DFT results

PBEsol with a finer k-mesh on r2SCAN+rVV10 geometries predicts that a zero-bias MIM junction of FE ZrO<sub>2</sub>(001) (Pca2_1) with W(110) on both sides (8 cation planes thick, bcc W strained to fit the film, abrupt single-domain model, polarization counted from cubic fluorite, with 1/2 F added for each outermost cation at its top interface, polarized away from the top interface) (remark: not checked against measurements; includes any change in the interface's reconstruction) has an energy change from the stoichiometric interface (relative to F2 at 0 K, uncorrected) of -3.64 eV per F added.